Computed values

La6Sb3As2Te [C2/m], neutral As vacancy, 36-atom cell by r²SCAN -> electronic DOS in a window of about ±0.4 eV centered on the Fermi energy 0.371 states/eV per atom
Ru3Co3Rh2 [Pmm2] by BEEF-vdW -> electronic DOS in a window of about ±0.4 eV centered on the Fermi energy 1.278 states/eV per atom, near-E_F spin polarization -1.69 %, largest on-site spin moment 1.604 μ_B
C38-type manganese aluminum germanide, point defect Sb_Ge, sublattice concentration 1/8 by DFT-LDA -> electronic DOS in a window of about ±0.4 eV centered on the Fermi energy 0.484 states/eV per atom, near-E_F spin polarization 4.62 %, total spin magnetic moment of the cell 18.76 μ_B, largest on-site spin moment 2.660 μ_B
Co7Mo2WNb3 [R3m], vanadium replacing Mo (8-fold site), sublattice concentration 1/8 by r²SCAN (remark: doubtful: the average over energy may be far from the value at the Fermi level itself, and can even change the other way) -> electronic DOS in a window of about ±0.4 eV centered on the Fermi energy 1.176 states/eV per atom